Simulation summary

We ran rev-vdW-DF2 on HCl* on Si-terminated NiSi2(111) precovered with 10.4 Si*/nm² (lateral cell area: 1.15 nm²) and found that its Cl-H bond length within the adsorbate is 1.37 Å.